Computed values

* ZnInGaO$_4$ (zinc indium gallium oxide) [R3m, No. 160], Sr replacing Ga, ordered host, 1×10²⁰ defects per cm³ in charge state -1, excluding free-carrier scattering: r2SCAN + T-matrix and Boltzmann transport (remark: this method missed its lab check on dopants that give free carriers; the defect's scattering is probably a little low; the real, disordered material conducts heat much less well) mean defect scattering rate of 0.5 THz phonons 0.028 ns⁻¹, mean defect scattering rate of 1 THz phonons 0.58 ns⁻¹, mean defect scattering rate of 1.5 THz phonons 5.5 ns⁻¹, mean defect scattering rate of 2 THz phonons 140 ns⁻¹, mean defect scattering rate of 3 THz phonons 71 ns⁻¹, mean defect scattering rate of 4 THz phonons 73 ns⁻¹
* 4H-SiC [P63mc], Ru on Si's site, 4H polytype, hexagonal (h) Si site, charge +1, 1 unpaired electron, no free-carrier scattering, 1e20 defects/cm³: HSE06 (partly with r2SCAN force constants) + T-matrix and Boltzmann transport (remark: the same calculation in r2SCAN missed its lab check on dopants that give free carriers; the defect's scattering is probably a little low; leaves out scattering by the defect's spin or reorientation; rough, as its electronic state depends on the k-points; the force constants are rough) mean defect scattering rate of 2 THz phonons 0.86 ns⁻¹, mean defect scattering rate of 3 THz phonons 9.5 ns⁻¹, mean defect scattering rate of 4 THz phonons 250 ns⁻¹, mean defect scattering rate of 6 THz phonons 160 ns⁻¹, mean defect scattering rate of 8 THz phonons 75 ns⁻¹, mean defect scattering rate of 12 THz phonons 88 ns⁻¹
* AlN (aluminum nitride), Ni in an interstitial position, charge state +1, 1 unpaired electron, free-carrier scattering neglected, defect concentration 1 × 10²⁰ cm⁻³: PBEsol (partly with r2SCAN force constants) + T-matrix and Boltzmann transport (remark: the same calculation in r2SCAN missed its lab check on dopants that give free carriers; the defect's scattering is probably a little low; leaves out scattering by the defect's spin or reorientation; sensitive to a small gap between the defect's levels) mean defect scattering rate of 2 THz phonons 37 ns⁻¹, mean defect scattering rate of 3 THz phonons 28 ns⁻¹, mean defect scattering rate of 4 THz phonons 140 ns⁻¹, mean defect scattering rate of 6 THz phonons 110 ns⁻¹, mean defect scattering rate of 8 THz phonons 120 ns⁻¹, mean defect scattering rate of 12 THz phonons 85 ns⁻¹
* zinc-blende GaSb [F-43m], Ta on Ga's site, neutral, 2 unpaired electrons, 1e20 defects/cm³: PBEsol (partly with r2SCAN force constants) + T-matrix and Boltzmann transport (remark: the same calculation in r2SCAN missed its lab check; leaves out scattering by the defect's spin or reorientation; the host's gap nearly or wholly closes in this functional; sensitive to a small gap between the defect's levels) mean defect scattering rate of 0.5 THz phonons 0.25 ns⁻¹, mean defect scattering rate of 1 THz phonons 11 ns⁻¹, mean defect scattering rate of 1.5 THz phonons 84 ns⁻¹, mean defect scattering rate of 2 THz phonons 51 ns⁻¹, mean defect scattering rate of 3 THz phonons 9.2 ns⁻¹